Calculated properties

Within HSE06 hybrid DFT, O on C's site with added H near the interface of nitrided SiO2 on the polar faces of 4H-SiC (3.3 Å into 4H-SiC from interface 1, Si face (0001) of 4H-SiC against nitrided SiO₂) (remark: one site in one model; this method missed its lab check) is found to have an E_t − E_v (+3/+1), 4H-SiC of 0.20 eV, an E_t − E_v (+1/0), 4H-SiC of 2.87 eV and an E_t − E_v (0/-1), 4H-SiC of 3.00 eV. Within HSE06 hybrid DFT, a Si dangling-bond site backed by three C and substituted with N, near the Al₂O₃/4H-SiC(0001) interface (0.9 Å into the 4H-SiC from its (0001) silicon-face interface with Al₂O₃ (interface 1)) (remark: one site in one model; one charge is only metastable; this method missed its lab check) is found to have an E_t − E_v (+2/+1), 4H-SiC of -0.23 eV, an E_t − E_v (0/-1), 4H-SiC of 3.26 eV and an E_t − E_v (-1/-2), 4H-SiC of 3.33 eV.